{"formula": "GaAs1−xSbx (x = 0.6875)–InxGa1−xAs (x = 0.875) heterointerface on a (001) InP substrate", "xc": "HSE06+SOC", "band offset CBM(In0.875Ga0.125As) − CBM(GaAs0.3125Sb0.6875) [eV]": -0.735, "band offset VBM(GaAs0.3125Sb0.6875) − VBM(In0.875Ga0.125As) [eV]": 0.452, "calculated energy gap of GaAs0.3125Sb0.6875 [eV]": 0.652, "calculated energy gap of In0.875Ga0.125As [eV]": 0.369}
{"formula": "Al0.3125Ga0.6875As0.6875Sb0.3125–InxGa1−xAs (x = 0.625) heterointerface on a (001) InP substrate", "xc": "HSE06+SOC", "band offset CBM(In0.625Ga0.375As) − CBM(Al0.3125Ga0.6875As0.6875Sb0.3125) [eV]": -0.684, "band offset VBM(Al0.3125Ga0.6875As0.6875Sb0.3125) − VBM(In0.625Ga0.375As) [eV]": 0.157, "calculated energy gap of Al0.3125Ga0.6875As0.6875Sb0.3125 [eV]": 1.06, "calculated energy gap of In0.625Ga0.375As [eV]": 0.536}
{"formula": "InAs/Al0.375Ga0.625As0.1875Sb0.8125 on InAs(001)", "xc": "HSE06+SOC", "band offset CBM(Al0.375Ga0.625As0.1875Sb0.8125) − CBM(InAs) [eV]": 1.07, "band offset VBM(InAs) − VBM(Al0.375Ga0.625As0.1875Sb0.8125) [eV]": -0.385, "calculated energy gap of InAs [eV]": 0.300, "calculated energy gap of Al0.375Ga0.625As0.1875Sb0.8125 [eV]": 0.981}
{"formula": "Al0.3125Ga0.6875As0.5P0.5–GaAs1−xPx (x = 0.1875) heterointerface on a (001) GaAs substrate", "xc": "HSE06+SOC", "band offset CBM(GaAs0.8125P0.1875) − CBM(Al0.3125Ga0.6875As0.5P0.5) [eV]": -0.0977, "band offset VBM(Al0.3125Ga0.6875As0.5P0.5) − VBM(GaAs0.8125P0.1875) [eV]": -0.279, "calculated energy gap of Al0.3125Ga0.6875As0.5P0.5 [eV]": 1.84, "calculated energy gap of GaAs0.8125P0.1875 [eV]": 1.46}
{"formula": "ZnxCd1−xTe (x = 0.125)–Cd0.4375Mg0.5625Se0.3125Te0.6875 heterointerface on a (001) Zn0.25Cd0.75Te substrate", "xc": "HSE06+SOC", "band offset CBM(Cd0.4375Mg0.5625Se0.3125Te0.6875) − CBM(Zn0.125Cd0.875Te) [eV]": 0.142, "band offset VBM(Zn0.125Cd0.875Te) − VBM(Cd0.4375Mg0.5625Se0.3125Te0.6875) [eV]": 0.516, "calculated energy gap of Zn0.125Cd0.875Te [eV]": 1.30, "calculated energy gap of Cd0.4375Mg0.5625Se0.3125Te0.6875 [eV]": 1.96}
{"formula": "CdSe–Zn0.1875Cd0.8125Se0.5625Te0.4375 heterointerface on a (001) Zn0.125Cd0.875Se substrate", "xc": "HSE06+SOC", "band offset CBM(Zn0.1875Cd0.8125Se0.5625Te0.4375) − CBM(CdSe) [eV]": 0.319, "band offset VBM(CdSe) − VBM(Zn0.1875Cd0.8125Se0.5625Te0.4375) [eV]": -0.513, "calculated energy gap of CdSe [eV]": 1.37, "calculated energy gap of Zn0.1875Cd0.8125Se0.5625Te0.4375 [eV]": 1.18}
{"formula": "AlxGa1−xN (x = 0.125)–InxAl1−xN (x = 0.1875) heterointerface on a (0001) GaN substrate", "xc": "HSE06+SOC", "band offset CBM(In0.1875Al0.8125N) − CBM(Al0.125Ga0.875N) [eV]": 0.158, "calculated energy gap of Al0.125Ga0.875N [eV]": 3.47, "calculated energy gap of In0.1875Al0.8125N [eV]": 3.67}
{"formula": "CdS1−xSex (x = 0.875)–CdS heterointerface on a (001) ZnSe0.25Te0.75 substrate", "xc": "HSE06+SOC", "band offset CBM(CdS) − CBM(CdS0.125Se0.875) [eV]": 0.121, "band offset VBM(CdS0.125Se0.875) − VBM(CdS) [eV]": 0.471, "calculated energy gap of CdS0.125Se0.875 [eV]": 1.41, "calculated energy gap of CdS [eV]": 2.01}
{"formula": "In0.3125Al0.1875Ga0.5Sb–InxGa1−xSb (x = 0.8125) heterointerface on a (001) In0.3125Ga0.6875Sb substrate", "xc": "HSE06+SOC", "band offset CBM(In0.8125Ga0.1875Sb) − CBM(In0.3125Al0.1875Ga0.5Sb) [eV]": -0.260, "band offset VBM(In0.3125Al0.1875Ga0.5Sb) − VBM(In0.8125Ga0.1875Sb) [eV]": -0.220, "calculated energy gap of In0.3125Al0.1875Ga0.5Sb [eV]": 0.614, "calculated energy gap of In0.8125Ga0.1875Sb [eV]": 0.135}
{"formula": "InxAl1−xAs (x = 0.5625)–GaAs1−xSbx (x = 0.5625) heterointerface on a (110) InAs substrate", "xc": "HSE06+SOC", "band offset CBM(GaAs0.4375Sb0.5625) − CBM(In0.5625Al0.4375As) [eV]": -0.0245, "band offset VBM(In0.5625Al0.4375As) − VBM(GaAs0.4375Sb0.5625) [eV]": -0.603, "calculated energy gap of In0.5625Al0.4375As [eV]": 0.762, "calculated energy gap of GaAs0.4375Sb0.5625 [eV]": 0.135}
{"formula": "GaAs–GaAs1−xPx (x = 0.75) heterointerface on a (001) GaAs substrate", "xc": "HSE06+SOC", "band offset CBM(GaAs0.25P0.75) − CBM(GaAs) [eV]": 0.151, "band offset VBM(GaAs) − VBM(GaAs0.25P0.75) [eV]": 0.195, "calculated energy gap of GaAs [eV]": 1.30, "calculated energy gap of GaAs0.25P0.75 [eV]": 1.65}
{"formula": "MgSe–ZnS1−xTex (x = 0.625) heterointerface on a (001) InP substrate", "xc": "HSE06+SOC", "band offset CBM(ZnS0.375Te0.625) − CBM(MgSe) [eV]": -0.180, "band offset VBM(MgSe) − VBM(ZnS0.375Te0.625) [eV]": -1.49, "calculated energy gap of MgSe [eV]": 3.52, "calculated energy gap of ZnS0.375Te0.625 [eV]": 1.85}